Computed values

DFT (r2SCAN) run on a-As-Te-Sb-In (31 at.% Te, 17 at.% Sb and 13 at.% In, balance As) (remark: a learned potential made the glass) finished: dielectric constant κ (static) = 28.8
hybrid DFT (HSE06) run on a-S-Ge-Se-Si-Sb (22 at.% Ge, 13.2 at.% Se, 7 at.% Si and 5 at.% Sb, balance S) (remark: a learned potential made the glass) finished: calculated bandgap energy with band tails omitted = 2.81 eV
DFT (r2SCAN) run on a-Te-Si-Ge-Sn (25 at.% Si, 20 at.% Ge and 13 at.% Sn, balance Te) (remark: a learned potential made the glass) finished: dielectric constant κ (static) = 24.3
DFT (r2SCAN) run on amorphous hafnium zirconium aluminum tantalum oxide (Zr/(Hf+Zr+Al+Ta) = 0.29, Al/(Hf+Zr+Al+Ta) = 0.2, Ta/(Hf+Zr+Al+Ta) = 0.16) (remark: a learned potential made the glass) finished: dielectric constant κ (static) = 19.0
DFT (r2SCAN) run on amorphous Zr66Si27Mg7 oxide (remark: a learned potential made the glass) finished: dielectric constant κ (static) = 16.8
r²SCAN with HSE06's shift run on amorphous indium zinc tin gallium oxide (Zn/(In+Zn+Sn+Ga) = 0.22, Sn/(In+Zn+Sn+Ga) = 0.13, Ga/(In+Zn+Sn+Ga) = 0.08) (remark: a learned potential made the glass) finished: optical constant n at 633 nm = 2.116
r²SCAN+rVV10 run on amorphous titanium tellurium oxide (Ti0.45Te0.55O2) (remark: a learned potential made the glass) finished: density (d) = 4.894 g/cm^3, tensile modulus = 63.8 GPa, mean cation coordination number = 4.63, average bond length d_avg = 1.931 Å, formation energy per atom (E_form) = -2.08 eV/atom
DFT (r2SCAN) run on amorphous hafnium aluminum titanium oxide (Al/(Hf+Al+Ti) = 0.36, Ti/(Hf+Al+Ti) = 0.25) (remark: a learned potential made the glass) finished: dielectric constant κ (static) = 17.9
r²SCAN with HSE06's shift run on a-HfSrON (22.1 at.% Hf, 22.1 at.% Sr, 34.6 at.% O and 21.2 at.% N) (remark: a learned potential made the glass) finished: calculated Tauc bandgap Eg = 3.36 eV, optical constant n at 633 nm = 2.133
DFT (r2SCAN) run on amorphous W40Pb36Te24 oxide (remark: a learned potential made the glass) finished: dielectric constant κ (static) = 20.1
hybrid DFT (HSE06) run on amorphous Si8As7Se76.5Te8.5 (remark: a learned potential made the glass) finished: calculated bandgap energy with band tails omitted = 2.17 eV
r²SCAN with HSE06's shift run on a-SiYBON (23.7 at.% Si, 11.5 at.% Y, 5.7 at.% B, 30.7 at.% O and 28.4 at.% N) (remark: a learned potential made the glass) finished: calculated Tauc bandgap Eg = 4.75 eV, optical constant n at 633 nm = 1.899
DFT (r2SCAN) run on a-ZrSiHfBaON (13.1 at.% Zr, 10 at.% Si, 8.9 at.% Hf, 6.5 at.% Ba, 43.7 at.% O and 17.8 at.% N) (remark: a learned potential made the glass) finished: dielectric constant κ (static) = 17.9
r²SCAN+rVV10 run on amorphous zinc silicon oxide (Si/(Zn+Si) = 0.3) (remark: a learned potential made the glass) finished: density (d) = 4.355 g/cm^3, tensile modulus = 81.7 GPa, mean cation coordination number = 4.15, average bond length d_avg = 1.878 Å, formation energy per atom (E_form) = -2.12 eV/atom
DFT (r2SCAN) run on amorphous Hf46Al24La24Ti6 oxide (remark: a learned potential made the glass) finished: dielectric constant κ (static) = 19.3
r²SCAN with HSE06's shift run on a-SiBAlON (21.5 at.% Si, 12.4 at.% B, 3.8 at.% Al, 52.3 at.% O and 10 at.% N) (remark: a learned potential made the glass) finished: calculated Tauc bandgap Eg = 5.89 eV, optical constant n at 633 nm = 1.521
r²SCAN with HSE06's shift run on amorphous hafnium silicon oxide (Hf0.55Si0.45O2) (remark: a learned potential made the glass) finished: calculated Tauc bandgap Eg = 5.90 eV, optical constant n at 633 nm = 1.803
DFT (r2SCAN) run on amorphous zirconium aluminum silicon hafnium oxide (Al/(Zr+Al+Si+Hf) = 0.27, Si/(Zr+Al+Si+Hf) = 0.17, Hf/(Zr+Al+Si+Hf) = 0.06) (remark: a learned potential made the glass) finished: dielectric constant κ (static) = 15.1
DFT (r2SCAN) run on a-As-Sb-S-Se (25 at.% Sb, 24 at.% S and 16 at.% Se, balance As) (remark: a learned potential made the glass) finished: dielectric constant κ (static) = 18.4
DFT (r2SCAN) run on amorphous aluminum indium tin zinc oxide (In/(Al+In+Sn+Zn) = 0.26, Sn/(Al+In+Sn+Zn) = 0.24, Zn/(Al+In+Sn+Zn) = 0.12) (remark: a learned potential made the glass) finished: dielectric constant κ (static) = 13.1
DFT (r2SCAN) run on amorphous Fe-Co-Hf alloy (30 at.% Co and 18 at.% Hf, balance Fe) (remark: a learned potential made the glass) finished: density (d) = 9.896 g/cm^3, mean coordination number ⟨r⟩ = 12.6, average bond length d_avg = 2.665 Å, formation energy per atom (E_form) = -0.0187 eV/atom
r²SCAN+rVV10 run on amorphous silicon calcium titanium oxide (Ca/(Si+Ca+Ti) = 0.27, Ti/(Si+Ca+Ti) = 0.2) (remark: a learned potential made the glass) finished: density (d) = 2.849 g/cm^3, tensile modulus = 68.7 GPa, mean cation coordination number = 4.83, average bond length d_avg = 1.957 Å, formation energy per atom (E_form) = -3.15 eV/atom
DFT (r2SCAN) run on amorphous aluminum yttrium silicon oxide (Y/(Al+Y+Si) = 0.36, Si/(Al+Y+Si) = 0.09) (remark: a learned potential made the glass) finished: calculated energy gap including band tails = 4.29 eV
DFT (r2SCAN) run on a-Se-Ge-As-Te (25 at.% Ge, 17 at.% As and 14 at.% Te, balance Se) (remark: a learned potential made the glass) finished: dielectric constant κ (static) = 12.2
r²SCAN with HSE06's shift run on amorphous Si59B16P14Li11 oxide (remark: a learned potential made the glass) finished: calculated Tauc bandgap Eg = 7.60 eV, optical constant n at 633 nm = 1.470
r²SCAN with HSE06's shift run on amorphous tin germanium gallium oxide (Ge/(Sn+Ge+Ga) = 0.3, Ga/(Sn+Ge+Ga) = 0.05) (remark: a learned potential made the glass) finished: optical constant n at 633 nm = 1.995
DFT (r2SCAN) run on amorphous indium tungsten tin zinc oxide (W/(In+W+Sn+Zn) = 0.19, Sn/(In+W+Sn+Zn) = 0.18, Zn/(In+W+Sn+Zn) = 0.14) (remark: a learned potential made the glass) finished: dielectric constant κ (static) = 16.4
r²SCAN+rVV10 run on a-Se-As-Ge-Sb (24 at.% As, 5 at.% Ge and 5 at.% Sb, balance Se) (remark: a learned potential made the glass) finished: density (d) = 4.458 g/cm^3, tensile modulus = 14.6 GPa, mean coordination number ⟨r⟩ = 2.40, average bond length d_avg = 2.438 Å, formation energy per atom (E_form) = -0.0745 eV/atom
r²SCAN+rVV10 run on a-SiSrYZrON (24.2 at.% Si, 8.1 at.% Sr, 3.5 at.% Y, 2.7 at.% Zr, 51.2 at.% O and 10.5 at.% N) (remark: a learned potential made the glass) finished: density (d) = 3.473 g/cm^3, tensile modulus = 82.4 GPa, mean cation coordination number = 5.00, average bond length d_avg = 2.075 Å, formation energy per atom (E_form) = -2.86 eV/atom
r²SCAN+rVV10 run on amorphous Ge25As14Te33Se28 (remark: a learned potential made the glass) finished: density (d) = 4.815 g/cm^3, tensile modulus = 17.3 GPa, mean coordination number ⟨r⟩ = 2.64, average bond length d_avg = 2.527 Å, formation energy per atom (E_form) = -0.0324 eV/atom
hybrid DFT (HSE06) run on a-SiYAlON (26.4 at.% Si, 7 at.% Y, 5.4 at.% Al, 40.3 at.% O and 20.8 at.% N) (remark: a learned potential made the glass) finished: calculated energy gap including band tails = 4.43 eV
r²SCAN with HSE06's shift run on a-S-Ge-Sb-Te (25 at.% Ge, 20 at.% Sb and 15 at.% Te, balance S) (remark: a learned potential made the glass) finished: optical constant n at 1550 nm = 3.304